compound	system	theory	remark	Y 3d5/2 core ionization energy (relative to the vacuum level of the surface with no adsorbate, calibrated using one experimental peak) [eV]
bixbyite Y2O3(111) fluorinated to 3.1 bridge-bonded F atoms nm⁻²	surface Y atom (bonded to 5 O and F, and to O of the adsorbate; 1.2 Å below the adsorbate-free surface's top heavy atom) beside reacted MoO2Cl2 (split into ClMoO2 (on O and Y) and Cl (on Y)), at a coverage of 0.52/nm²	r2SCAN ΔSCF on r2SCAN+rVV10 geometries	its lab check passed, but had no case like this; its calibration, in a metal, may not carry over; other products may be lower; less sure for a transition metal in a compound	161.64